At the PET-OMAD-S (machine-learned potential) level, Ag incorporated on the Zn sublattice (site 4 of 5) in 15R-zinc(II) sulfide (space group R3m) (1 out of 15) shows a substitution energy of 2.2 eV.

According to DFT (PBEsol), Pb substituting for Si (next to 4 Mn and 1 Si) in MnFeSi4 (space group P4/mmm) (1 in 36) has a substitution energy of 3.2 eV.